## monoclinic HfO2, tungsten–silicon defect pair (W_Hf–Si_Hf), total spin moment of 1 μB in the +1 charge state and 2 μB in the 0 charge state, with a metastable structure in the +1 charge state
DD-r²SCAN results
remark: the host also self-traps holes; such values missed their lab check
vertical emission energy for recombination of a valence band hole with the defect in charge state 0: 2.72 eV
optical ionization energy (vertical) for hole detrapping from charge +1: 4.62 eV